{"formula": "cubic SnGe", "sg": "F-43m, No. 216", "xc": "GGA-PBE", "remark": "doubtful: it includes the strain energy of another functional's geometry", "total energy with respect to the P2 structure [meV atom⁻¹]": -130.0}